PBE gives NaLiTa2O6 (R32) (+3% uniaxial strain along [1-100]) (remark: doubtful) a hole eff. mass (directional harmonic avg.) of 2.943 mₑ. PBE gives GeSc2S4 (I-4m2, no. 119) a hole eff. mass (directional harmonic avg.) of 0.225 mₑ.